DFT results

When LaYCu2O2Se2 (space group P4mm, no. 99) is calculated with DFT (r2SCAN), the band center of the strongest IR absorption is 332 cm⁻¹, the infrared intensity I_IR of the strongest IR-active phonon is 2799 km/mol, the sum of IR intensities is 5301 km/mol and the highest polar LO phonon frequency is 559 cm⁻¹.

We ran r2SCAN+rVV10 and r2SCAN on C3H11NO7P2Zn (space group P-1) and found that its band center of the strongest IR absorption is 2134 cm⁻¹, its infrared intensity I_IR of the strongest IR-active phonon is 5555 km/mol, its sum of IR intensities is 19652 km/mol and its highest polar LO phonon frequency is 3252 cm⁻¹.

We ran r2SCAN+U and HSE06 on LiCrMo2O8 (space group P-1) and found that its band center of the strongest IR absorption is 650 cm⁻¹, its infrared intensity I_IR of the strongest IR-active phonon is 2801 km/mol, its sum of IR intensities is 10990 km/mol and its highest polar LO phonon frequency is 1019 cm⁻¹.

We ran r2SCAN+U and HSE06 on NbVF6 (space group P-1) and found that its band center of the strongest IR absorption is 531 cm⁻¹, its infrared intensity I_IR of the strongest IR-active phonon is 923 km/mol, its sum of IR intensities is 2945 km/mol and its highest polar LO phonon frequency is 652 cm⁻¹.

We ran r2SCAN+rVV10 and r2SCAN on Pb3O(BO3)F (space group Pbcm, no. 57) and found that its band center of the strongest IR absorption is 1219 cm⁻¹, its infrared intensity I_IR of the strongest IR-active phonon is 1686 km/mol, its sum of IR intensities is 7204 km/mol and its highest polar LO phonon frequency is 1283 cm⁻¹.

We ran r2SCAN and HSE06 on gadolinium titanate (Gd2Ti2O7) (space group C2/m, no. 12) and found that its band center of the strongest IR absorption is 626 cm⁻¹, its infrared intensity I_IR of the strongest IR-active phonon is 3694 km/mol, its sum of IR intensities is 13744 km/mol and its highest polar LO phonon frequency is 933 cm⁻¹.

When K3SiF7 (space group P4/mbm) is calculated with DFT (r2SCAN), the band center of the strongest IR absorption is 724 cm⁻¹, the infrared intensity I_IR of the strongest IR-active phonon is 1092 km/mol, the sum of IR intensities is 2635 km/mol and the highest polar LO phonon frequency is 800 cm⁻¹.

When Mg2HgZnSe4 (space group I-42m, no. 121) is calculated with r2SCAN+rVV10 and r2SCAN, the band center of the strongest IR absorption is 286 cm⁻¹, the infrared intensity I_IR of the strongest IR-active phonon is 638 km/mol, the sum of IR intensities is 1868 km/mol and the highest polar LO phonon frequency is 330 cm⁻¹.

We ran DFT (r2SCAN) on BaCa6O(PO4)4 (space group R-3m, no. 166) and found that its band center of the strongest IR absorption is 1032 cm⁻¹, its infrared intensity I_IR of the strongest IR-active phonon is 4416 km/mol, its sum of IR intensities is 18110 km/mol and its highest polar LO phonon frequency is 1137 cm⁻¹.

When nickel(II) metavanadate (NiV2O6) (space group C2/c, no. 15) is calculated with r2SCAN+U and HSE06, the band center of the strongest IR absorption is 671 cm⁻¹, the infrared intensity I_IR of the strongest IR-active phonon is 4676 km/mol, the sum of IR intensities is 10075 km/mol and the highest polar LO phonon frequency is 1044 cm⁻¹.

When Ba2HoInSe5 (space group Cmc21) is calculated with r2SCAN+rVV10 and r2SCAN, the band center of the strongest IR absorption is 143 cm⁻¹, the infrared intensity I_IR of the strongest IR-active phonon is 254 km/mol, the sum of IR intensities is 1795 km/mol and the highest polar LO phonon frequency is 251 cm⁻¹.

We ran r2SCAN+U and HSE06 on InVSbO6 (space group C2/c, no. 15) and found that its band center of the strongest IR absorption is 471 cm⁻¹, its infrared intensity I_IR of the strongest IR-active phonon is 1467 km/mol, its sum of IR intensities is 9062 km/mol and its highest polar LO phonon frequency is 777 cm⁻¹.

We ran DFT (r2SCAN) on Ho3CuSnS7 (space group P63, no. 173) and found that its band center of the strongest IR absorption is 203 cm⁻¹, its infrared intensity I_IR of the strongest IR-active phonon is 1171 km/mol, its sum of IR intensities is 4513 km/mol and its highest polar LO phonon frequency is 399 cm⁻¹.

When W2Se3S (space group P-6m2, no. 187) is calculated with r2SCAN+rVV10 and r2SCAN, the band center of the strongest IR absorption is 250 cm⁻¹, the infrared intensity I_IR of the strongest IR-active phonon is 30.9 km/mol, the sum of IR intensities is 52.1 km/mol and the highest polar LO phonon frequency is 423 cm⁻¹.

We ran r2SCAN and HSE06 on Ag3F8 (space group P21/c, no. 14) and found that its band center of the strongest IR absorption is 559 cm⁻¹, its infrared intensity I_IR of the strongest IR-active phonon is 758 km/mol, its sum of IR intensities is 2106 km/mol and its highest polar LO phonon frequency is 620 cm⁻¹.

We ran r2SCAN+U and HSE06 on Sr2WMoO6 (space group P21/c, no. 14) and found that its band center of the strongest IR absorption is 604 cm⁻¹, its infrared intensity I_IR of the strongest IR-active phonon is 2532 km/mol, its sum of IR intensities is 11907 km/mol and its highest polar LO phonon frequency is 739 cm⁻¹.